Calculated properties

- TaSnS2Se2 (P3m1), -2.4% biaxial strain in the (0001) plane: PBE+D3(BJ) lattice parameter a 3.491 Å, unit-cell parameter c 12.02 Å, ρ_calc 6.831 g/cm3, average nearest-neighbor distance 2.550 Å, minimum first-shell coordination distance d_min of Sn 2.538 Å, d_max from Sn to its first coordination shell 2.642 Å
- rhombohedral scandium calcium titanium oxide (Sc2CaTiO6) (R3): HSE06 hybrid DFT computed lowest direct bandgap 5.088 eV
- antiperovskite AuRb3O: HSE06 hybrid DFT (remark: doubtful: the step to a band edge, which was taken from another method's bands, may not hold here) computed lowest direct bandgap 1.107 eV
- tetragonal hafnium zirconium oxide (HfZr3O8) (P-4m2), (001) in-plane biaxial strain of -3%: GGA-PBE average in-plane normal stress (+ tensile, − compressive) -17.58 GPa
- tetragonal In (I41/amd): r2SCAN meta-GGA ρ_calc 6.955 g/cm3, average nearest-neighbor distance 3.061 Å, lattice parameter a 5.920 Å, unit-cell parameter c 3.129 Å, avg. NN distance at the In site (6 neighbors) 3.084 Å [lab value: In (face-centred tetragonal, I4/mmm): density 7.31 g/cm³ (293 K)]
- monoclinic niobium rhenium silicide (NbReSi4) (C2/m): PET-OMAD-S (machine-learned potential) B0 195 GPa
- orthorhombic Fe-Sn compound FeSn2 (Fmmm), +2% strain applied along the [001] axis: PW91 density of states within about 0.4 eV of the Fermi energy 0.567 states/eV per atom, maximum local spin moment 2.087 Bohr magnetons [lab value: unstrained FeSn2 (C16 (CuAl2 type), I4/mcm): ordered moment 1.64 μB (for Fe, 5 K)]
- α-AlCaF5, sheared by +3% between the [001] and [010] axes: GGA-PBE me* 0.57 m_0
- triclinic aluminum indium tungsten oxide (Al5InWO12) (P1), (001) in-plane biaxial strain of +1%: GGA-PBEsol me* 2.88 m_0
- tetragonal SnSi4C5 (I-4m2): MACE-MPA-0 (machine-learned potential) elastic constant C44 157.5 GPa, VRH Poisson's ratio 0.240, Vickers hardness (empirical model) 18.54 GPa, longitudinal wave velocity of the polycrystalline aggregate 9.263 km/s, polycrystalline shear wave velocity 5.418 km/s, θD from elastic constants 791.2 K
- trigonal cadmium zinc telluride (CdZnTe2) (P3m1), (0001) in-plane biaxial strain of +1%: bond-order (force field) mean atomic volume 31 Å^3/atom
- WGeSi (C2/m): LAK (remark: doubtful: it includes the strain energy of another functional's geometry) formation enthalpy 0.0 eV/atom
- orthorhombic hafnium titanium silicide (HfTi3Si8) (C222), (001) in-plane biaxial strain of +1%: DFT-LDA lattice parameter a 8.318 Å, lattice parameter b 8.628 Å, unit-cell parameter c 4.779 Å, ρ_calc 5.294 g/cm3, average nearest-neighbor distance 2.537 Å, minimum first-shell coordination distance d_min of Si 2.509 Å
- monoclinic Sn4SSeTe2 (P2/m), (001) in-plane biaxial strain of +1.5%: rev-vdW-DF2 mean atomic volume 31 Å^3/atom
- monoclinic scandium copper indium oxide (ScCu2InO4) (P2/m), (001) in-plane biaxial strain of +1%: GGA-PBE lattice parameter a 5.804 Å, lattice parameter b 3.336 Å, unit-cell parameter c 6.059 Å, ρ_calc 5.230 g/cm3, average nearest-neighbor distance 1.930 Å, minimum first-shell coordination distance d_min of In 2.207 Å
- tetragonal tantalum tungsten carbide (TaWC2) (P4/mmm), (001) in-plane biaxial strain of +2.4%: GGA-PBEsol (remark: doubtful) E(ε) − E(0) 31.24 meV/atom